First-principles data

ZnGaAsS in R3m | r2SCAN meta-GGA | principal EFG component Vzz at the Zn site: -2.71 ×10²¹ V/m² | quadrupole asymmetry parameter for zinc: 0.00 | magnitude of e²qQ/h at the Zn site: 8.00 MHz | Zn NQR frequency ν_NQR (highest line): 2.40 MHz | principal EFG component Vzz at the Ga site: 5.71 ×10²¹ V/m² | quadrupole asymmetry parameter for gallium: 0.00
MoCr2B4 in Immm | r2SCAN meta-GGA | absorption cross section per unit volume of a small sphere in water from 400 to 700 nm: 14 μm²/μm³ | absorption cross section per unit volume of a small sphere in water from 700 to 1350 nm: 3.6 μm²/μm³
LaCu2Ag in Cmcm | r2SCAN meta-GGA | electronic DOS at the Fermi energy: 0.47 per eV per atom
Sc3Co4P4 in Immm | r2SCAN meta-GGA | bulk modulus B0: 163 GPa
Mg4Au5Ge in P4/mmm | r2SCAN meta-GGA | CIE L*: 92 | a* (CIELAB colour): 0.00 | b* (CIELAB color): 0.00 | chroma C*: 0.00
KBa2PaO5 in Immm | r2SCAN meta-GGA | dNN(Pa–O): 2.18 Å | dNN(Ba–O): 2.57 Å | dNN(K–O): 3.27 Å
BaLa2Ni in R3m | r2SCAN meta-GGA | dNN(La–Ni): 2.84 Å | minimum Ba–Ba interatomic distance: 4.24 Å
LaY2 in P-3m1 | r2SCAN meta-GGA | mean atomic volume: 34.9 Å³ per atom
Zr4SnSb7 in Pm | r2SCAN meta-GGA | calculated energy band gap: 0.00 eV
Ba2La2Si4O13 in P-1 | r2SCAN meta-GGA | dNN(Si–O): 1.60 Å | dNN(La–O): 2.38 Å | dNN(Ba–O): 2.71 Å
Ca8PdAu2 in C2/m | r2SCAN meta-GGA (remark: metallic, and in good metals electrons carry most of the heat) | ratio of bulk modulus to shear modulus: 2.96 | vl: 3.37 km s⁻¹ | shear-wave speed cs: 1.63 km s⁻¹ | mean sound velocity vm: 1.83 km s⁻¹ | Debye temperature: 167 K | amorphous limit of the lattice thermal conductivity: 0.35 W/(m·K)
MgCu in R-3m | r2SCAN meta-GGA | Im ε_inter at ħω = 3 eV: 8.5 | Im ε_inter at ħω = 5 eV: 3.0